First-principles data

Task: estimate the r²SCAN result for an O atom (bonded to 3 In; 3.52 Å from the defect) at an O vacancy holding one H (charge +1; as H on metal; the missing O was bonded to 3 In; nearest metals In at 2.1 Å, In at 2.2 Å, In at 2.3 Å, In at 3.5 Å and In at 3.8 Å) in amorphous mixed oxide of indium, gallium and zinc in the atomic proportions 10:1:1 (remark: not checked against measurements; a learned potential made the glass; without the cell's charged background, about 0.2 eV higher per unit of positive charge; with the core hole its sign may differ).
Answer: O 1s binding energy shift in the initial-state approximation, relative to the O mean in the pristine film -0.10 eV and change in the atom's initial-state O 1s binding energy on introducing the defect 0.16 eV

Q: What does TASK on r2SCAN geometries give for bulk SiGe (F-43m) in which C substitutes for 6.25% of the Ge (N_C = 1.5×10²¹ cm⁻³) (ordered alloy, periodic array of neutral dopants, at the undoped r2SCAN lattice, no spin-orbit coupling) (remark: not checked against measurements)?
A: The number of free carriers each dopant contributes to the host bands is 0.00.

Q: What does vdW-DF2 give for CH2 on unpassivated, bare Rh(111) (coverage 1.01 per nm², intact) (remark: at best metastable, as a reacted form is lower in r2SCAN+rVV10)?
A: The shortest adsorbate–surface C–Rh distance is 2.07 Å.

Q: What does r2SCAN+rVV10 give for the etch step (*Si)Si(OH)3 → *Si(OH) + Si(OH)2(g) (Si(OH)2 leaving) on slab of Si(111) whose top-layer atoms are each capped with one H (1.15 nm² cell) (remark: this method missed its lab check on barriers; a lower path may exist; the products lie above the transition state; the saddle covers only part of the step)?
A: The energy barrier is 1.92 eV and the overall energy barrier (largest increase from any state to a subsequent one, including desorption) is 2.30 eV.

Q: What does rev-vdW-DF2 on r2SCAN+rVV10 geometries give for Ta single atom on pristine 1T-phase SnS2 monolayer, free-standing (remark: not checked against measurements; may not be converged; a trap on the path costs more to leave)?
A: The energy barrier for passing through the monolayer from the landing site is 1.55 eV.

Q: What does r2SCAN ΔSCF on r2SCAN+rVV10 geometries give for a surface N atom (bonded to 3 Si, and to Zr of the adsorbate; 1.5 Å below the adsorbate-free surface's top heavy atom) beside intact adsorbed ZrCl4 on amorphous Si3N4 with areal densities of 4.3 × 10¹⁴ NH2/cm² and 4.3 × 10¹⁴ NH/cm² (coverage 0.86 per nm²) (remark: its lab check passed, but had no case like this; one small patch, and a learned potential made the glass; the surface is metastable, as it has a lower form)?
A: The N 1s binding energy (referenced to the vacuum level of the adsorbate-free surface, calibrated to one measured line) is 401.97 eV, the nitrogen 1s core-electron binding energy shift (ΔCEBE) from the same level in the substrate is 0.95 eV, the N 1s initial-state shift vs. the substrate line is 1.32 eV and the core-hole screening contribution to the N 1s BE shift relative to the substrate signal is -0.37 eV.

Q: What does ωB97M-V/SMD//B3LYP-D4 with no outer waters give for the aqueous species Hf(C2H6O7P2)(H2O)6²⁺ (square antiprismatic, singlet, ligand bound by 2 phosphoryl O, protonated at alcohol O and phosphoryl O ×2; ligand, in any protonation state: 1-hydroxyethane-1,1-diphosphonate)?
A: The lowest Wiberg bond order from Hf to the ligand's phosphoryl O is 0.58, the highest Wiberg bond order from Hf to the ligand's phosphoryl O is 0.62, the WBI_min(Hf–OH2) is 0.36 and the maximum Hf–OH₂ Wiberg bond index is 0.41.

Task: estimate the RPBE on r2SCAN geometries result for W migration by the interstitial mechanism in Nb4N3 in I4/mmm (remark: not checked against measurements; a lower path may be missing).
Answer: migration barrier within the (001) plane 2.49 eV, barrier to long-range 3D migration 2.67 eV and formation energy of the highest transition state for W migration, referenced to bulk W 10.13 eV

Task: estimate the r²SCAN result for slip by 1/2[1-10] on (111) in InAs in F-43m (in the shuffle set, under 3% tensile strain along the plane's normal, counting the work against that constant stress).
Answer: length of the slip vector, b 4.320 Å

Q: What does r2SCAN+rVV10 with PBEsol's Born charges and ε∞ give for a perovskite SrTiO3 supercell of 4 formula units with 1 Sr vacancy and 1 O vacancy (lowest arrangement found, stress-free, space group P1, pseudocubic axes a ≤ b ≤ c, single domain at 0 K and fixed strain) (remark: this method missed its lab check; functionals disagree on whether it's polar; seems to include a switch that may be irreversible; the cell is polar, so this may be a frozen ferroelectric's response; omits the quantum motion that keeps real SrTiO3 non-polar)?
A: The ΔD/(ε0 ΔE) along b between E = ±1 MV/cm is 119, the induced polarisation along the b axis at 1 MV/cm, in the stiffer sense is 3.79 μC cm⁻², the energy stored per unit volume in a 1 MV/cm field along the stiffer of the ±b directions is 1.70 J/cm³, the P(1 MV/cm) − P(0) along the softer sense of b is 17.02 μC cm⁻² and the energy-storage density W at E = 1 MV/cm (E ∥ b, softer polarity) is 2.63 J/cm³.

Q: What does ωB97M-V//ωB97X-D3(BJ) give for the gas-phase dissociative ionization e⁻ + CuCp(PH3) → Cu(PH3) + Cp⁺ + 2 e⁻ (remark: not checked against measurements)?
A: The 0 K thermochemical threshold energy is 11.93 eV.

Q: What does r2SCAN+rVV10 give for perovskite SrTiO3 with 1 Ba for Sr in 4 formula units ((001) film at -2% biaxial strain, space group Cmm2) (remark: not checked against measurements; for one orientation of the dopants; its symmetry isn't settled)?
A: The energy cost of straining the stress-free cell is 45.7 meV per formula unit and the ½(σ11 + σ22) in the film plane (positive when tensile) is -6.6 GPa.